{"compound": "the reaction 3 Rh(CH2CHCH2)3(g) + 2 Si2H6(g) → Rh3Si4(s) + 9 CH3CHCH2(g) + 3/2 H2(g)", "method": "ωB97M-V with measured sublimation enthalpies and rev-vdW-DF2's formation energy of the solid", "remark": "this method missed its lab check", "enthalpy change of the reaction at 298 K [eV]": -13.50}
{"compound": "amorphous In-Ga-Zn oxide (In:Ga:Zn = 2:1:1)", "system": "In atom (bonded to 5 O; 3.49 Å from the defect) at an O vacancy (charge +2; the missing O was bonded to 4 In; nearest metals In at 2.1 Å, In at 2.2 Å, In at 2.6 Å, In at 2.9 Å and In at 3.5 Å)", "method": "HSE06 on r²SCAN geometries", "remark": "such values missed their lab check, which had only other elements; a learned potential made the glass", "nuclear quadrupole interaction constant C_Q(¹¹⁵In) [MHz]": 231}
{"compound": "oxygen-vacancy–sulfur complex near the interface of an amorphous Al2O3 film on amorphous InGa3Zn2O8", "system": "depth in a-Al2O3 = 0.7 Å, relative to interface 1", "method": "TASK", "remark": "one site in one model; one charge is only metastable; the glass itself may hold the carrier; includes a wider rearrangement of the stack; an unsure charge correction; its depth differs with its charge; the same calculation in HSE06 missed its lab check", "trap energy ET − EV for the +4/+3 transition, with respect to the a-InGa3Zn2O8 valence band [eV]": 0.08, "trap energy ET − EV for the +2/+1 transition, with respect to the a-InGa3Zn2O8 valence band [eV]": 2.73}
{"compound": "brookite (TiO2)_8 containing 2 substitutional Si at Ti positions", "system": "a single unstressed quasi-random cell", "method": "DFT (PBEsol)", "remark": "the same calculation in r2SCAN+rVV10 missed its lab check; these methods wrongly put other TiO2 phases below rutile; the brookite cell's phonons weren't tested", "E_rel (rutile reference) [meV per formula unit]": -46.7}
{"compound": "W", "space_group": "Im-3m", "system": "free-standing 0.8 nm diameter [110] nanowire, 14 atoms per repeat", "method": "r2SCAN meta-GGA", "remark": "not checked against measurements; magnetic here, unlike the bulk, perhaps spuriously", "energy per atom relative to the bulk crystal at 0 K [eV atom⁻¹]": 1.966, "surface excess energy based on nominal area at 0 K [J/m^2]": 3.93}
{"compound": "Ta at the Σ13 (510)[001] symmetric tilt grain boundary in bcc Mo", "system": "Γ = 1/0.76 atoms/nm²", "method": "r2SCAN meta-GGA", "remark": "only its sign was checked against measurements", "Rice-Wang change in work of separation per solute atom, solute at its most stable site on either fracture surface (negative if embrittling) [eV]": 0.40, "change in work of separation per unit area (solute at its most stable site on either fracture surface) [J/m^2]": 0.08}
{"compound": "(2×1)-reconstructed Si(100) carrying one H on every dimer atom", "system": "etch step H2O2(g) → H2O (near the surface, with no covalent bond to it) + O (on its neighbour Si and the site's own Si), with the surface's Si-Si (the named bond) parted (the first reaction of H2O2 near the Si-Si back bond of (*Si)2(*SiH)SiF), 1.18 nm² surface cell", "method": "r²SCAN+rVV10", "remark": "not checked against measurements", "adsorption energy of the unreacted molecule (negative = exothermic) [eV]": -0.41, "reaction energy relative to the separated reactants [eV]": -5.35}
{"compound": "GaP", "space_group": "F-43m, No. 216", "system": "slip by 1/2[1-10] on the (111) plane, shuffle-set slip, in-plane biaxial strain of +2% (positive = tensile)", "method": "LDA on r²SCAN geometries", "remark": "not checked against measurements", "γ_usf, relaxed parallel as well as perpendicular to the slip plane [mJ/m²]": 1355}
{"compound": "B2H6/a-SiO2 with 4.1 surface Si-CH3 groups per nm²", "system": "molecular adsorption, coverage 0.69 nm⁻²", "method": "rev-vdW-DF2//r²SCAN+rVV10", "remark": "not checked against measurements; one small patch, and a learned potential made the glass", "adsorption energy, negative when adsorption is favourable [eV]": -0.34}
{"compound": "bare Ru(0001)", "system": "ordered monolayer of the thiol C12H10S (R-SH → RS* + ½ H2, R = biphenyl-4-yl)", "method": "rev-vdW-DF2", "remark": "this kind of calculation missed its lab check", "surface density that minimises the energy per adsorbed molecule (3.17, 3.97 and 4.54 compared) [molecules/nm²]": 3.97}
{"compound": "gas-phase reaction CH3CHO → CH3 + HCO", "method": "optB88-vdW//PBE0-D3(BJ)", "enthalpy of reaction at 298 K [kJ mol⁻¹]": 340.8}
{"compound": "TaC", "space_group": "Fm-3m, No. 225", "system": "titanium diffusion via vacancies, Ta-site substitutional–vacancy pair, vacancy also on the Ta site", "method": "optB86b-vdW on r²SCAN geometries", "remark": "not checked against measurements; activation energies built on it missed their lab check", "3D migration barrier [eV]": 5.45, "energy of the highest solute–vacancy exchange transition state above the lowest-energy solute–vacancy pair [eV]": 4.62}
{"compound": "H2NCH2CH2NH2-assisted aqueous reaction Si(OH)3-N(SiH3)2 + H2O (Si–N cleavage, silicon nitride cluster model)", "system": "3 additional explicit H₂O, etchant at 1 mol L⁻¹, associative reaction path", "method": "ωB97M-V/SMD//B3LYP-D4", "remark": "this method missed its lab check; ωB97M-V's Si-N barriers are far below those from measured etch rates", "ΔG‡ at 25 °C (maximum rise in G from the reactants or any prior minimum) [kJ mol⁻¹]": 63.5, "log10 of the pseudo-first-order Eyring rate constant per bond in s⁻¹ at 25 °C and 1 mol/L etchant": 1.7, "per-bond log_10(k_TST/L mol⁻¹ s⁻¹) at 25 °C in the dilute limit": 1.7}
{"compound": "aqueous-phase transformation of the distorted octahedral complex [CdF2(H2O)4] into the trigonal bipyramidal complex [CdF2(H2O)3] (both singlets)", "system": "atom balance closed with H2O(liq)", "method": "PBE0-D3(BJ)/SMD//B3LYP-D4 with no outer waters", "remark": "not checked against measurements", "standard Gibbs free energy change at 25 °C [kJ mol⁻¹]": -5.3}
{"compound": "the gas-phase dissociative electron attachment e⁻ + SiHFClBr → SiHFBr⁻ + Cl", "method": "PBE0-D3(BJ)//ωB97X-D3(BJ)", "remark": "not checked against measurements", "minimum energy thermochemically required for the reaction at 0 K [eV]": 2.61}
{"compound": "gas-phase ion-pair formation e⁻ + HCOOMe → O2CH⁻ + CH3⁺ + e⁻", "system": "parent molecule: methyl formate", "method": "ωB97M-V//ωB97X-D3(BJ)", "remark": "not checked against measurements", "minimum energy thermochemically required for the reaction at 0 K [eV]": 10.10}